DFT results

monoclinic NaCrSi2O6 (110) in C2/c / r2SCAN+U / ionization energy 6.20 eV
orthorhombic BeGeN2 (120) in Pna2_1 / r²SCAN / ionization energy 5.49 eV
tetragonal barium niobium vanadium oxide Ba2NbVO6 (310) in I4/mmm / r²SCAN / ionization energy 2.60 eV
monoclinic calcium nitride Ca3N2 (20-1) in C2/m / r²SCAN / ionization energy 2.15 eV
Sr3Al2P4 in C2/c, (101) surface / r²SCAN / ionization energy 3.87 eV
rhombohedral Bi2GeS4 (0001) in R-3m / r2SCAN+rVV10 / ionization energy 6.25 eV
hexagonal KGeP (21-30) in P6_3mc / r²SCAN / ionization energy 2.79 eV
BaMgCrF7 in P21/c, (10-2) surface / r2SCAN+U / ionization energy 6.78 eV
triclinic strontium aluminum nitride Sr3Al3N5 (10-1) in P-1 / r²SCAN / ionization energy 2.52 eV
monoclinic rubidium potassium aluminum oxide Rb2KAlO3 (11-1) in C2/m / r²SCAN / ionization energy 2.88 eV
monoclinic potassium bismuth sulfide KBi5S8 (20-1) in C2/m / r²SCAN / ionization energy 4.84 eV
trigonal lead manganese oxide PbMn2O6 (10-12) in P-31m / r2SCAN+U / ionization energy 6.97 eV
NaGaP in P-3m1, (0001) surface / r²SCAN / ionization energy 2.41 eV
hexagonal Ca5P3H (0001) in P6_3/mcm / r2SCAN+rVV10 / ionization energy 2.86 eV
rhombohedral lithium calcium ruthenium oxide LiCa3RuO6 (11-20) in R-3c / r²SCAN / ionization energy 3.77 eV
monoclinic barium magnesium hydride Ba2Mg3H10 (10-1) in C2/m / r²SCAN / ionization energy 5.32 eV